Computed values

With HSE06+D3, we obtain for CO2-III (space group Cmce) an energy difference ΔE with respect to the P42/mnm phase of 0.21 meV atom⁻¹.
With HISS+SOC, we obtain for CSe2 (space group P42/mnm) (started as P41212) (remark: doubtful: it includes the strain energy of another functional's geometry) an energy difference ΔE with respect to the P42/mnm phase of -3.75 meV atom⁻¹.